Calculated properties

| Formula | Symmetry | System | Theory | ΔE for the lowest-energy site swap of two unlike atoms [eV] |
|---|---|---|---|---|
| L12 ScAl3 | Pm-3m | elements: metals | LDA | 3.02 |
| tetragonal W5Si3 | - | - | r²SCAN | 2.07 |
| Mg3Ga | Pm-3m | elements: metals | r²SCAN | 0.46 |
| hafnium cadmium nitride (Hf3CdN) | Pm-3m | - | r²SCAN | 1.52 |